According to TASK on r2SCAN geometries, the monoclinic β polymorph of Ga₂O₃ (C2/m) with Ga-site Bi doping (site fraction 8.33%, dopant density 3.2×10²¹/cm³) (periodic supercell, dopant charge state q = 0, site next to 6 O, undoped r2SCAN cell parameters, SOC not included) (remark: not checked against measurements) has a calculated mean energy of the Bi s in-gap level relative to the valence band maximum of 1.42 eV, a calculated bottom of the Bi s in-gap level, above E_VBM of 1.11 eV, a calculated maximum energy of the Bi s-like band in the gap above the valence band edge of 1.56 eV, an occupation of the in-gap Bi s state of 100 % and a projected weight on Bi of the Bi s-orbital gap state of 27 %.